Calculated properties

crystal & space group & method & ε$_{2}$ at 0.5 eV excluding the intraband (Drude) term & ε$_{2}$ at 0.75 eV excluding the intraband (Drude) term & ε$_{2}$ at 1 eV excluding the intraband (Drude) term & ε$_{2}$ at 1.25 eV excluding the intraband (Drude) term & ε$_{2}$ at 1.5 eV excluding the intraband (Drude) term & ε$_{2}$ at 2 eV excluding the intraband (Drude) term \\
\hline
Sr-Ni-Cu compound SrNiCu$_{2}$ & No. 166 & r2SCAN meta-GGA & 32 & 15 & 18 & 16 & 14 & 13 \\
Pt5In & C2/m & r2SCAN meta-GGA & 110 & 64 & 52 & 41 & 30 & 19 \\
La-Ni-Ru compound La$_{4}$Ni$_{3}$Ru & No. 25 & r2SCAN meta-GGA & 67 & 45 & 40 & 34 & 32 & 27 \\
ScNbH4 & P4/mmm & r2SCAN meta-GGA & 58 & 46 & 33 & 21 & 16 & 13 \\